{"compound": "clean TiN(100) surface", "system": "reaction WCl5 → WCl4* + Cl* at a full inhibitor layer of acetylacetone (enol) (bound by Hacac → C5H7O2* + ½ H2; 3.4 per nm²), 1.78 nm² cell, gas at 10 Pa", "method": "transition-state theory on r2SCAN+rVV10", "remark": "not checked against measurements; each molecule is taken to wait as the bound ion; the adsorbed precursor is ionized, so this holds only at about one per cell; the product can fall back, so it assumes a further step that takes 1 s; with estimated vibrations", "log10 of the net rate per site in s⁻¹, ignoring competing reactions (250 °C)": -9.5, "log10 of the net rate per site in s⁻¹, ignoring competing reactions (400 °C)": -8.5, "log10 of the net rate per site in s⁻¹, ignoring competing reactions (550 °C)": -9.6}
{"compound": "bare Ru(0001)", "system": "reaction Ru(EtCp)2 → C14H17Ru* + H* (by C-H scission; Ru(EtCp)2 = bis(ethylcyclopentadienyl)ruthenium) at a full inhibitor layer of acetylacetone (enol) (bound by Hacac → C5H7O2* + ½ H2; 2.5 per nm²), less one molecule per cell,, 1.57 nm² cell, gas at 10 Pa", "method": "transition-state theory on optB88-vdW//r2SCAN+rVV10", "remark": "not checked against measurements; assumes that the H is carried off; with estimated vibrations", "log10 of the net rate per site in s⁻¹, ignoring competing reactions (150 °C)": 4.1, "log10 of the net rate per site in s⁻¹, ignoring competing reactions (250 °C)": 3.5, "log10 of the net rate per site in s⁻¹, ignoring competing reactions (350 °C)": 2.8}
{"compound": "W(110) (clean surface)", "system": "reaction HfCp(NMe2)3 → C11H22HfN3* + H* (by C-H scission; HfCp(NMe2)3 = (cyclopentadienyl)tris(dimethylamido)hafnium) at a full inhibitor layer of acetic acid (bound by AcOH → C2H3O2* + ½ H2; 7.4 per nm²), 1.48 nm² cell, gas at 10 Pa", "method": "transition-state theory on rev-vdW-DF2//r2SCAN+rVV10", "remark": "not checked against measurements; from a constrained structure, not a true saddle; the final products' energy is unknown; the inhibitors move aside, over an unknown barrier; with estimated vibrations", "log10 of the net rate per site in s⁻¹, ignoring competing reactions (150 °C)": -52.7, "log10 of the net rate per site in s⁻¹, ignoring competing reactions (250 °C)": -44.0, "log10 of the net rate per site in s⁻¹, ignoring competing reactions (350 °C)": -38.0}
{"compound": "amorphous SiO₂ film surface with an areal OH density of 4.1/nm²", "system": "reaction O-H* + MoO2Cl2 → O-MoO2Cl* + HCl at a full inhibitor layer of benzotriazole (bound by benzotriazole + OH* → C6H4N3* + H2O; 2.1 per nm²), 1.45 nm² cell, gas at 10 Pa", "method": "transition-state theory on r2SCAN+rVV10", "remark": "not checked against measurements; one patch of a glass that a learned potential made; the slab has a lower form; with estimated vibrations", "log10 of the net rate per site in s⁻¹, ignoring competing reactions (250 °C)": -2.2, "log10 of the net rate per site in s⁻¹, ignoring competing reactions (400 °C)": -1.8, "log10 of the net rate per site in s⁻¹, ignoring competing reactions (550 °C)": -1.5}